Formula	Theory	Energy loss at the strongest EEL peak by time-dependent density functional theory [eV]
keutschite (AgCu2AsS4)	time-dependent r2SCAN	19.9